Simulation summary

CsNa3Hg4F12 [Im-3, No. 204]
functional: r2SCAN
EFG tensor eigenvalue V_zz for Hg: 5.07 ×10²¹ V/m²

Mn5Pd4Pt [Pmmm, No. 47]
functional: r2SCAN
EFG tensor eigenvalue V_zz for Pt: 11.5 ×10²¹ V/m²
quadrupole asymmetry parameter for platinum: 0.35

LaNiPtAl [R3m]
functional: r2SCAN
EFG tensor eigenvalue V_zz for Pt: 28.3 ×10²¹ V/m²
quadrupole asymmetry parameter for platinum: 0.00

ZrPd6Pt2 [P4_2/mnm, No. 136]
functional: r2SCAN
EFG tensor eigenvalue V_zz for Pt: -6.92 ×10²¹ V/m²
quadrupole asymmetry parameter for platinum: 0.22

Pd2CuAu [R-3m, No. 166]
functional: r2SCAN
EFG tensor eigenvalue V_zz for Au: 2.81 ×10²¹ V/m²
quadrupole asymmetry parameter for gold: 0.00
magnitude of C_Q(Au): 37.1 MHz
maximum gold nuclear quadrupole resonance (NQR) frequency: 18.6 MHz

TiAuIn [P6_3/mmc, No. 194]
functional: r2SCAN
EFG tensor eigenvalue V_zz for Au: 18.2 ×10²¹ V/m²
quadrupole asymmetry parameter for gold: 0.13

Ti2Fe2RhIrAl2 [P-4m2, No. 115]
functional: r2SCAN
EFG tensor eigenvalue V_zz for Ir: -0.80 ×10²¹ V/m²
quadrupole asymmetry parameter for iridium: 0.00
magnitude of C_Q(Ir): 15.9 MHz
maximum iridium nuclear quadrupole resonance (NQR) frequency: 7.93 MHz

AgAu2O4 [I4_1/a, No. 88]
functional: r2SCAN
EFG tensor eigenvalue V_zz for Ag: -5.55 ×10²¹ V/m²
EFG tensor eigenvalue V_zz for Au: 11.1 ×10²¹ V/m²
quadrupole asymmetry parameter for gold: 0.46
magnitude of C_Q(Au): 147 MHz
maximum gold nuclear quadrupole resonance (NQR) frequency: 76.1 MHz

RhPt2Cu [Cmmm, No. 65]
functional: r2SCAN
EFG tensor eigenvalue V_zz for Pt: 5.33 ×10²¹ V/m²
quadrupole asymmetry parameter for platinum: 0.64

IrSCl [P3m1, No. 156]
functional: r2SCAN+rVV10
EFG tensor eigenvalue V_zz for Ir: -5.35 ×10²¹ V/m²
quadrupole asymmetry parameter for iridium: 0.00
magnitude of C_Q(Ir): 106 MHz
maximum iridium nuclear quadrupole resonance (NQR) frequency: 52.8 MHz

Ba4Ir [I4_1/amd, No. 141]
functional: r2SCAN
EFG tensor eigenvalue V_zz for Ba: 4.17 ×10²¹ V/m²
quadrupole asymmetry parameter for barium: 0.84
magnitude of C_Q(Ba): 23.8 MHz
maximum barium nuclear quadrupole resonance (NQR) frequency: 13.2 MHz
EFG tensor eigenvalue V_zz for Ir: -20.8 ×10²¹ V/m²
quadrupole asymmetry parameter for iridium: 0.00

Ba8Ag3Au2 [Cmmm, No. 65]
functional: r2SCAN
EFG tensor eigenvalue V_zz for Au: 5.14 ×10²¹ V/m²
quadrupole asymmetry parameter for gold: 0.66
magnitude of C_Q(Au): 68.0 MHz
maximum gold nuclear quadrupole resonance (NQR) frequency: 36.3 MHz

MnPt2Zn [I4/mmm, No. 139]
functional: r2SCAN
EFG tensor eigenvalue V_zz for Pt: 17.3 ×10²¹ V/m²
quadrupole asymmetry parameter for platinum: 0.00

Ir2MoAl [P4/mmm, No. 123]
functional: r2SCAN
EFG tensor eigenvalue V_zz for Ir: 11.8 ×10²¹ V/m²
quadrupole asymmetry parameter for iridium: 0.00
magnitude of C_Q(Ir): 232 MHz
maximum iridium nuclear quadrupole resonance (NQR) frequency: 116 MHz

Mg5Rh4Pt [P4/mmm]
functional: r2SCAN
EFG tensor eigenvalue V_zz for Pt: -5.44 ×10²¹ V/m²
quadrupole asymmetry parameter for platinum: 0.00

La3Ir2Cu3 [Cmcm, No. 63]
functional: r2SCAN
EFG tensor eigenvalue V_zz for Ir: 25.1 ×10²¹ V/m²
quadrupole asymmetry parameter for iridium: 0.82
magnitude of C_Q(Ir): 494 MHz
maximum iridium nuclear quadrupole resonance (NQR) frequency: 273 MHz

LaFe2Al3 [P6/mmm, No. 191]
functional: r2SCAN
EFG tensor eigenvalue V_zz for Al: -1.94 ×10²¹ V/m²
quadrupole asymmetry parameter for aluminum: 0.86
magnitude of C_Q(Al): 6.86 MHz
maximum aluminum nuclear quadrupole resonance (NQR) frequency: 1.86 MHz

Au6GaSn [R-3, No. 148]
functional: r2SCAN
EFG tensor eigenvalue V_zz for Au: -14.7 ×10²¹ V/m²
quadrupole asymmetry parameter for gold: 0.89
magnitude of C_Q(Au): 194 MHz
maximum gold nuclear quadrupole resonance (NQR) frequency: 109 MHz

NiPd12Au6 [R-3, No. 148]
functional: r2SCAN
EFG tensor eigenvalue V_zz for Ni: -1.07 ×10²¹ V/m²
quadrupole asymmetry parameter for nickel: 0.00
magnitude of C_Q(Ni): 4.19 MHz
maximum nickel nuclear quadrupole resonance (NQR) frequency: 2.10 MHz
EFG tensor eigenvalue V_zz for Au: -1.13 ×10²¹ V/m²
quadrupole asymmetry parameter for gold: 0.32

Ti5IrPt4 [P4/mmm, No. 123]
functional: r2SCAN
EFG tensor eigenvalue V_zz for Ir: 11.9 ×10²¹ V/m²
quadrupole asymmetry parameter for iridium: 0.00
magnitude of C_Q(Ir): 234 MHz
maximum iridium nuclear quadrupole resonance (NQR) frequency: 117 MHz

Ni9IrZn2 [P4/mmm, No. 123]
functional: r2SCAN
EFG tensor eigenvalue V_zz for Ir: -2.54 ×10²¹ V/m²
quadrupole asymmetry parameter for iridium: 0.00
magnitude of C_Q(Ir): 50.2 MHz
maximum iridium nuclear quadrupole resonance (NQR) frequency: 25.1 MHz

Pd4AuTe8 [R-3m, No. 166]
functional: r2SCAN+rVV10
EFG tensor eigenvalue V_zz for Au: 2.05 ×10²¹ V/m²
quadrupole asymmetry parameter for gold: 0.00
magnitude of C_Q(Au): 27.1 MHz
maximum gold nuclear quadrupole resonance (NQR) frequency: 13.5 MHz

Sr2Ir(OH)8 [P2_1/c, No. 14]
functional: r2SCAN
EFG tensor eigenvalue V_zz for Ir: -34.2 ×10²¹ V/m²
quadrupole asymmetry parameter for iridium: 0.76

La4Ru2Pt [Cc, No. 9]
functional: r2SCAN
EFG tensor eigenvalue V_zz for Pt: -16.2 ×10²¹ V/m²
quadrupole asymmetry parameter for platinum: 0.61